monoclinic As2Te3(001) covered by orthorhombic PdGe(011) | r²SCAN+rVV10 (remark: this method failed a lab check: work of separation) | ideal work of separation 0.843 J/m2
P42/nmc ZrO2(001) on R-3m GeSb2Te4(0001), fit 2 | r²SCAN+rVV10 | ideal work of separation 0.319 J/m2 | shortest interatomic distance across the interface 3.26 angstrom | dipole-induced potential shift at the interface 0.130 eV